| crystal | symmetry | case | functional | remark | result |
|---|---|---|---|---|---|
| C on N's site with added H near the interface of Si3N4 on the polar faces of GaN | - | 6.0 Å into the GaN from interface 2, the N face, (000-1), of GaN against Si3N4 | HSE06 | one site in one model; shallow levels aren't counted | q (E_VBM ≤ E_F ≤ E_CBM, GaN) 0.00 e |
| clean GaAs(110), strained by +3.0% in its plane | - | reaction AsH3(g) → AsH2* + H* (dissociative adsorption; AsH2 goes to the Ga atom and H to the As atom) at two bonded surface atoms (bare Ga and bare As), 1.44 nm² cell | transition-state theory on r2SCAN+rVV10 | this method missed its lab check on barriers | log10 of the gas-surface reaction rate in s⁻¹ per free site at a reactant gas pressure of 1 Torr and 400 °C -0.9; log10 of the gas-surface reaction rate in s⁻¹ per free site at a reactant gas pressure of 1 Torr and 550 °C -0.2; log10 of the gas-surface reaction rate in s⁻¹ per free site at a reactant gas pressure of 1 Torr and 700 °C 0.3; base-10 logarithm of the rate constant (s⁻¹) at 400 °C, with the adsorbed state as the initial state 4.6; base-10 logarithm of the rate constant (s⁻¹) at 550 °C, with the adsorbed state as the initial state 6.0; base-10 logarithm of the rate constant (s⁻¹) at 700 °C, with the adsorbed state as the initial state 7.0 |
| BAs (F-43m) with O on 3.12% of the As sites (1.1×10²¹ cm⁻³) | - | periodic array of neutral dopants, at the undoped r2SCAN lattice, site symmetry mm2, no spin-orbit coupling | HSE06 on r2SCAN geometries | not checked against measurements; another form is close in energy, and other methods may prefer it | computed mean position of the second-lowest majority-spin-channel impurity band within the gap with respect to the valence-band top 1.21 eV; computed bottom of the second-lowest in-gap impurity band in the majority-spin channel, referenced to the valence band maximum 1.06 eV; computed top of the second-lowest in-gap impurity band (majority spin) vs. VBM 1.45 eV; filling of the second-lowest spin-majority impurity band within the gap 0.0 %; fraction of the second-lowest majority-spin impurity band in the gap localized on O 4 %; contribution from atoms neighbouring the O impurity to the second-lowest-lying majority-spin defect band in the gap 53 % |
| S vacancy near the interface of an amorphous HfO₂ layer on a MoS₂ monolayer | - | 1.5 Å into the monolayer MoS2 from interface 2, total charge 0, reaction: the S vacancy + H2 → 2 H on its cations | RPBE | one path at one site in one model; not checked against measurements | forward energy barrier 0.56 eV; reverse activation energy 0.82 eV; ΔE = E_final − E_initial -0.26 eV |
| Ir(acac)(CO)₂ on Ir(211) pre-covered with 5.5 H atoms per nm² | - | 1.82 nm² cell, acac: acetylacetonate | RPBE//rev-vdW-DF2 | the same calculation in rev-vdW-DF2 missed its lab check on clean surfaces; an adsorbed state may be short-lived | binding energy to the surface (negative if bound) -0.40 eV; change in E_ads with respect to the pristine surface (positive = less strongly bound) 1.58 eV |
| the reaction CoCp(CO)2* → Co(CO)2* + (Cp)* on Si-terminated CoSi2(111) precovered with 3.4 (Cp) per nm² | - | 1.49 nm² cell | harmonic transition-state theory on r2SCAN+rVV10//rev-vdW-DF2 | the same calculation in rev-vdW-DF2 missed its lab check on clean surfaces' barriers; the barrier may be far too high, as the path may not begin at the reactant's lowest pose; the layer rearranges into a higher form than its reference, and a lower one may exist; the search may have missed a lower arrangement of the layer; DFT didn't follow the whole path; may be too fast, as any rise to the separated fragments isn't counted | log10(k_1/s⁻¹), forward step, T = 200 °C -9.9; log10(k_1/s⁻¹), forward step, T = 300 °C -6.1; log10(k_1/s⁻¹), forward step, T = 400 °C -3.4; log10(s_r) at 300 °C, with s_r the reactive sticking coefficient without blocking by the layer -17.0 |
| bare hexagonal La2O3(0001) | - | surface O atom (bonded to 3 La, and to Si of the adsorbate; 0.6 Å above the adsorbate-free surface's top heavy atom) beside reacted SiHCl3 (split into Cl2HSi (on La and O) and Cl (on La)), coverage 0.83 per nm² | HSE06 ΔSCF on r2SCAN+rVV10 geometries | its lab check passed, but had no case like this; the substrate's O line converged slowly; other products may be lower; a little less sure, as it converged slowly | O 1s chemical shift referenced to the substrate's own O 1s line 2.69 eV |
| In<sub>3</sub>AlAs<sub>4</sub> | P-43m | bromine substituting for arsenic, atomically ordered alloy | DD-RSH-CAM | - | minimum Br–Al interatomic distance in charge state +2 2.66 Å; Br dopant offset from the lattice site at q = +2 0.06 Å |
| monoclinic HfO2 | P21/c | Al on Hf's site next to Al on Hf's site, net spin 2 μB at charge +2 and 1 μB at charge +1 | DD-r2SCAN | the same atoms are lower as another defect; from an extrapolated curve; such values missed their lab check | Franck–Condon relaxation energy in charge state +2 after a vertical transition from charge state +1 1.36 eV; Huang–Rhys factor in charge state +2, starting from the geometry of charge state +1 37 |
| wurtzite GaN | P63mc | F on N's site next to Sc on Ga's site, net spin 0 μB at charge +2 and 1 μB at charge +1 | DD-r2SCAN | one charge is never the lowest (negative U) | ΔQ (+2/+1) 4.00 amu^½ Å; maximum atomic displacement between charge states +2 and +1 0.73 Å |
| Rh(CH₂CHCH₂)₃* → Rh(CH₂CHCH₂)₂(CH₂CHCH)* + H* on Rh(211) already carrying 2.2 × 10¹⁴ CH₂CHCH₂/cm² | - | 1.78 nm² cell | harmonic transition-state theory on RPBE//rev-vdW-DF2 | may be too fast, as any rise to the separated fragments isn't counted | log10(s_r) at 300 °C, with s_r the reactive sticking coefficient without blocking by the layer -21.7 |
| luzonite-type Ga₃AlAs₄ | - | point defect Hf(Al), an ordered alloy | r2SCAN with HSE06 band edges | spin-orbit coupling matters here, and is left out; less sure for a partly filled d or f shell; this method missed its lab check | (+1/0) donor level above the valence band 1.39 eV; (+1/0) donor level below the conduction band 0.28 eV |